Calculated properties

Q: What does GGA-PBE give for Co₂RhAl₃ [P4/mmm]?
A: The DOS within ~0.2 eV of E_F is 0.391 states/eV per atom, the spin polarization ratio near the Fermi energy is 31.56 %, the largest local spin magnetic moment μ_spin is 0.208 Bohr magnetons, the unscreened plasma energy averaged over polarisation directions is 3.776 eV, the in-plane Drude plasma frequency is 3.996 eV and the Drude plasma frequency for light polarized along c is 3.294 eV.

Task: estimate the WC result for ZrWTi₂C₄ [R3̄m] (+3% isotropic strain within the (0001) plane).
Answer: DOS within ~0.2 eV of E_F 0.331 states/eV per atom

Task: estimate the GGA-PBEsol result for hcp Pb [P6₃/mmc].
Answer: DOS within ~0.2 eV of E_F 0.521 states/eV per atom

Q: What does LDA give for CaGe₂ [P6/mmm] (using the EuGe₂ cell parameters)?
A: The DOS within ~0.2 eV of E_F is 0.384 states/eV per atom and the average Fermi velocity is 7.743 10⁵ m/s.

Q: What does rVV10 give for TaSi₃C₂Ge₂ [P3m1]?
A: The DOS within ~0.2 eV of E_F is 0.361 states/eV per atom.

Q: What does LDA give for Au6SnSb [Pmm2]?
A: The DOS within ~0.2 eV of E_F is 0.325 states/eV per atom.

Q: What does r²SCAN give for ordered W₀.₅Mo₀.₅S₃ [P4/mmm]?
A: The DOS within ~0.2 eV of E_F is 0.617 states/eV per atom.

Task: estimate the LDA result for MoVN₂ [Pmm2] (using the NbVN₂ cell parameters).
Answer: DOS within ~0.2 eV of E_F 0.510 states/eV per atom and average Fermi velocity 3.559 10⁵ m/s